Li8PuO6 (R-3): calculated and measured properties

Density. Measurements give 4.42 g/cm³ (hexagonal). Calculations give 4.57 g/cm³ with r2SCAN+U and 4.59 g/cm³ with r2SCAN.